According to r²SCAN+rVV10, a free-standing (001) film of 6 cation layers cut from polar orthorhombic (Pca21) ZrO2 (polar axis c, 1×2 cell, with 2 × (OH⁻ added on the positive face and H⁺ added on the negative face), doped with 1 Nb for Zr and 1 N for O per 53 Å² cell, dopants in the outermost cation layer at the polarization's positive face) (remark: not checked against measurements; includes a lasting rearrangement of the host) has an average change in bond vectors upon doping, cation layer 1 counted from the polarization-positive face of 0.35 angstrom, an average change in bond vectors upon doping, cation layer 2 counted from the polarization-positive face of 0.18 angstrom, an average change in bond vectors upon doping, cation layer 3 counted from the polarization-positive face of 0.09 angstrom, an average change in bond vectors upon doping, cation layer 4 counted from the polarization-positive face of 0.03 angstrom, an average change in bond vectors upon doping, cation layer 5 counted from the polarization-positive face of 0.01 angstrom and an average change in bond vectors upon doping, cation layer 6 counted from the polarization-positive face of 0.01 angstrom. According to r²SCAN+rVV10, a vacuum-separated ZrO$_{2}$ (001) slab containing 6 cation layers and constructed from the monoclinic structure (space group P21/c) ((2×1) surface supercell, unpassivated, 2 Nd_Zr + 1 V_O per 54 Å², dopants in the top cation layer) (remark: not checked against measurements; includes a lasting rearrangement of the host) has a layer-resolved mean bond-vector change on doping, cation layer 1 from the dopant side of 1.17 angstrom, a layer-resolved mean bond-vector change on doping, cation layer 2 from the dopant side of 0.33 angstrom, a layer-resolved mean bond-vector change on doping, cation layer 3 from the dopant side of 0.15 angstrom, a layer-resolved mean bond-vector change on doping, cation layer 4 from the dopant side of 0.08 angstrom, a layer-resolved mean bond-vector change on doping, cation layer 5 from the dopant side of 0.04 angstrom and a layer-resolved mean bond-vector change on doping, cation layer 6 from the dopant side of 0.03 angstrom. At the r²SCAN+rVV10 level, a free-standing (100) film of 6 cation layers cut from polar orthorhombic (Pca21) Hf0.5Zr0.5O2 (polar axis c, Hf and Zr in alternate planes, 1×2 cell, bare, doped with 2 Sm for Hf and 1 O vacancy per 51 Å² cell, dopants in the middle layers) (remark: not checked against measurements; the doped film is only metastable) shows an average bond-vector distortion on doping, cation layer 1 counted from the higher-vacuum-level face of the undoped film of 0.36 angstrom, an average bond-vector distortion on doping, cation layer 2 counted from the higher-vacuum-level face of the undoped film of 0.43 angstrom, an average bond-vector distortion on doping, cation layer 3 counted from the higher-vacuum-level face of the undoped film of 0.39 angstrom, an average bond-vector distortion on doping, cation layer 4 counted from the higher-vacuum-level face of the undoped film of 0.14 angstrom, an average bond-vector distortion on doping, cation layer 5 counted from the higher-vacuum-level face of the undoped film of 0.05 angstrom and an average bond-vector distortion on doping, cation layer 6 counted from the higher-vacuum-level face of the undoped film of 0.02 angstrom. At the r²SCAN+rVV10 level, a free-standing (010) film of 6 cation layers cut from polar orthorhombic (Pca21) ZrO2 (polar axis c, 2×1 cell, bare, doped with 2 N for O and 1 O vacancy per 54 Å² cell, dopants in the outermost cation layer) (remark: not checked against measurements) shows a layer-resolved mean bond-vector change on doping, cation layer 1 from the dopant side of 0.46 angstrom, a layer-resolved mean bond-vector change on doping, cation layer 2 from the dopant side of 0.35 angstrom, a layer-resolved mean bond-vector change on doping, cation layer 3 from the dopant side of 0.40 angstrom, a layer-resolved mean bond-vector change on doping, cation layer 4 from the dopant side of 0.26 angstrom, a layer-resolved mean bond-vector change on doping, cation layer 5 from the dopant side of 0.08 angstrom and a layer-resolved mean bond-vector change on doping, cation layer 6 from the dopant side of 0.03 angstrom. According to r²SCAN+rVV10, a wurtzite AlN (0001) slab model (space group P63mc, 7 cation layers, no substrate) (2×2 supercell, 3 × (OH⁻ on the +P face, H⁺ on the −P face), 1 La_Al per 33 Å² cell in the outermost +P cation layer) (remark: not checked against measurements; includes a lasting rearrangement of the host) has an average change in bond vectors upon doping, cation layer 1 counted from the polarization-positive face of 0.89 angstrom, an average change in bond vectors upon doping, cation layer 2 counted from the polarization-positive face of 0.06 angstrom, an average change in bond vectors upon doping, cation layer 3 counted from the polarization-positive face of 0.02 angstrom, an average change in bond vectors upon doping, cation layer 4 counted from the polarization-positive face of 0.00 angstrom, an average change in bond vectors upon doping, cation layer 5 counted from the polarization-positive face of 0.00 angstrom and an average change in bond vectors upon doping, cation layer 6 counted from the polarization-positive face of 0.00 angstrom. According to r²SCAN+rVV10, a freestanding (100)-oriented ZrO$_{2}$ thin film 6 cation layers thick, cut from the ferroelectric orthorhombic Pca2_1 phase (polar axis c, 1×2 cell, bare, 2 Lu for Zr and 1 O vacancy per 51 Å² cell, dopants in the middle layers) (remark: not checked against measurements; the doped film is only metastable) has an average bond-vector distortion on doping, cation layer 1 from the surface, two-face average of 0.18 angstrom, an average bond-vector distortion on doping, cation layer 2 from the surface, two-face average of 0.22 angstrom and an average bond-vector distortion on doping, cation layer 3 from the surface, two-face average of 0.24 angstrom. At the r²SCAN+rVV10 level, a free-standing (110) film of 6 cation layers cut from rutile (P42/mnm) TiO2 (2×1 cell, bare, doped with 1 Ca for Ti and 1 O vacancy per 38 Å² cell, dopants in the middle layers) (remark: not checked against measurements) shows an average bond-vector distortion on doping, cation layer 1 from the surface, two-face average of 0.01 angstrom, an average bond-vector distortion on doping, cation layer 2 from the surface, two-face average of 0.04 angstrom and an average bond-vector distortion on doping, cation layer 3 from the surface, two-face average of 0.38 angstrom. According to r²SCAN+rVV10, a free-standing (110)-cut membrane of rutile-structured TiO$_{2}$ (P42/mnm) comprising 6 cationic layers ((2×1) slab cell, clean, 2 Dy-for-Ti substitution and 1 V_O per 38 Å² surface unit cell, dopants at the slab centre) (remark: not checked against measurements) has an average bond-vector distortion on doping, cation layer 1 from the surface, two-face average of 0.02 angstrom, an average bond-vector distortion on doping, cation layer 2 from the surface, two-face average of 0.10 angstrom and an average bond-vector distortion on doping, cation layer 3 from the surface, two-face average of 0.61 angstrom.